w-Al$_{0.67}$Sc$_{0.33}$N:La with La at 8.33% of cation sites, stress-free, one quasi-random Al28Sc16La4N48 cell by DFT-LDA (remark: not checked against measurements) → lattice constant a 3.308 Å, lattice constant c 5.025 Å
gaseous BH2(OtBu), name: (tert-butoxy)borane by binary-encounter-Bethe (BEB) theory on Hartree-Fock orbitals with an ωB97M-V threshold (remark: not checked against measurements) → total electron-impact ionization cross section at 12 eV 0.162 Å², total electron-impact ionization cross section at 15 eV 0.940 Å², total electron-impact ionization cross section at 20 eV 3.83 Å², total electron-impact ionization cross section at 30 eV 8.59 Å², total electron-impact ionization cross section at 50 eV 12.8 Å², total electron-impact ionization cross section at 70 eV 13.9 Å²
mixed H/Br-terminated Si(100)-(2×1), made from the one-H-per-dimer-atom surface by replacing 6.8 H per nm² with Br, reaction H(surface) + 1/2 Br2(g) → Br(surface) + 1/2 H2(g), 1.18 nm² cell by RPBE//r²SCAN+rVV10 (remark: r2SCAN+rVV10 missed its lab check on metals) → mean reaction energy (from zero up to this coverage) -1.03 eV
CuAu-I ordered GaInAs$_{2}$ (No. 115), substitutional Pt on the Ga site, net spin 1 μB at charge 0 and 0 μB at charge -1 by DD-r²SCAN (remark: such barriers missed their lab check, and real ones can be far lower) → classical capture barrier from the configuration-coordinate curves (electron capture at charge 0) 0.00 eV, Marcus capture barrier (electron capture at charge 0) 0.00 eV, Marcus capture barrier (hole capture at charge -1) 0.27 eV
native cobalt oxide, modelled as wurtzite CoO(0001) with 5.7 bridging OH/nm², reaction C5H7O2* + H* → Hacac at a full inhibitor layer of acetylacetone (enol) (bound by Hacac + OH* → C5H7O2* + H2O; 2.8 per nm²), 1.40 nm² cell by transition-state theory on r²SCAN+rVV10 (remark: this method missed its lab check on layers' densities and losses) → log10 of the net rate per site in s⁻¹, ignoring competing reactions (150 °C) -15.6, log10 of the net rate per site in s⁻¹, ignoring competing reactions (250 °C) -9.1, log10 of the net rate per site in s⁻¹, ignoring competing reactions (350 °C) -4.7, log10 of the net rate per site in s⁻¹, ignoring competing reactions (450 °C) -1.6
a shorted capacitor of wurtzite ZnO (0001) between N-ended TaN(111) electrodes, 8 cation planes thick, rock-salt TaN strained to fit the film, abrupt single-domain model by LDA on r²SCAN+rVV10 geometries (remark: the same calculation in r2SCAN+rVV10 missed its lab check; an electrode reconstructed; sensitive to the k-mesh; carriers spilled into the film in r2SCAN+rVV10, so barriers and fields reflect a pinned band edge, not the interface; includes any change in the interface's bonding) → change in the electron barrier on polarization switching (pointing away from the electrode minus toward it) -0.59 eV
gas-phase DEA reaction SiOFBr + e⁻ → SiFBr + O⁻ by CCSD(T)//ωB97X-D3(BJ) (remark: not checked against measurements) → thermochemical threshold energy at 0 K 4.01 eV
a-Al$_{2}$O$_{3}$ slab with 7.2 surface OH per nm², reaction C6H6N* + H* → aniline at a full inhibitor layer of aniline (bound by aniline + OH* → C6H6N* + H2O; 4.5 per nm²), 1.11 nm² cell by ωB97M-V//r²SCAN+rVV10 (remark: r2SCAN+rVV10 missed its lab check on layers' densities and losses; one patch of a glass that a learned potential made; the slab has a lower form) → activation barrier 0.24 eV, reaction energy (to the adsorbed products) -0.64 eV, reaction energy (to the separated products) 1.23 eV, desorption energy of the gaseous product 1.86 eV
the gas-phase protolysis SiH(CH3)3 + N2H4 → Si(CH3)3(NHNH2) + H2 by transition-state theory with Eckart tunneling on PBE0-D3(BJ)//ωB97X-D3(BJ) (remark: the same calculation in ωB97M-V missed its lab check on rates) → log10 of the rate constant in cm³ molecule⁻¹ s⁻¹ (100 °C, high-pressure limit) -35.6, log10 of the rate constant in cm³ molecule⁻¹ s⁻¹ (200 °C, high-pressure limit) -31.1, log10 of the rate constant in cm³ molecule⁻¹ s⁻¹ (300 °C, high-pressure limit) -28.1, log10 of the rate constant in cm³ molecule⁻¹ s⁻¹ (400 °C, high-pressure limit) -26.0
wurtzite beryllium oxide, H at an interstitial site, charge -1, no free-carrier scattering, 1e20 defects/cm³ by PBEsol (partly with r²SCAN force constants) + T-matrix and Boltzmann transport (remark: the same calculation in r2SCAN missed its lab check on dopants that give free carriers; the defect's scattering is probably a little low) → mean phonon-defect scattering rate (3 THz) 0.63 ns⁻¹, mean phonon-defect scattering rate (4 THz) 1.9 ns⁻¹, mean phonon-defect scattering rate (6 THz) 9.5 ns⁻¹, mean phonon-defect scattering rate (8 THz) 38 ns⁻¹, mean phonon-defect scattering rate (12 THz) 120 ns⁻¹, mean phonon-defect scattering rate (16 THz) 120 ns⁻¹
Ga$_{3}$Co (No. 136), r2SCAN structure by PBEsol + Boltzmann transport with a constant mean free path (remark: the same calculation in r2SCAN missed its lab check; the mean Hall coefficient's sign depends on the scattering that is assumed) → ordinary weak-field Hall coefficient at 295 K (negative if electron-like) (field along a) 7.52 ×10⁻¹⁰ m³/C, ordinary weak-field Hall coefficient at 295 K (negative if electron-like) (field along c) -14.0 ×10⁻¹⁰ m³/C, ordinary weak-field Hall coefficient at 295 K (negative if electron-like) (averaged over directions) 0.333 ×10⁻¹⁰ m³/C
wurtzite gallium nitride, vacancy–Fe complex (V$_{Ga}$–Fe$_{Ga}$), charge -2, spin 3, about C1 symmetry, nucleus: N with 1 Fe at 1.84 Å and 2 Ga at 1.86 to 1.87 Å, 1.84 Å from the atom with the most spin by PBEsol on HSE06 geometries (remark: not a gapped ground state in this method; the sign means little, as η is near 1) → quadrupole coupling eQVzz/h of ¹⁴N 1.17 MHz